Computed values

| compound | symmetry | method | electron DOS effective mass [m_e] | effective density of states in the conduction band at 300 K [per cm³] | separation between the lowest conduction band and the next one of the same spin [eV] | m_h* [m_e] | DOS effective mass m*_DOS (holes) [m_e] | N_V (300 K) [per cm³] |
|---|---|---|---|---|---|---|---|---|
| TlAuPuTe3 | Cmcm | r2SCAN+rVV10 | 12 | 1e+21 | 0.00 | 1.3 | 2.6 | 1e+20 |